Computed values

Hf3C2N (C2/m) by PBEsol => unit-cell edge length a 5.593 Å, lattice constant b 9.698 Å, unit-cell edge length c 3.233 Å
CdAs (Pbca) by r²SCAN => calculated bandgap 0.48 eV
SiSSe, nanosheet by PBE => direction-averaged hole mass mh (harmonic mean) 0.419 m_e, in-plane ⟨Y2D⟩ 95.67 N/m
Zr4Co7Si6 (Im-3m), neutral Si-on-Co antisite (6-fold site), 34-atom cell, from the pure elements by PBEsol => ΔEf 2.89 eV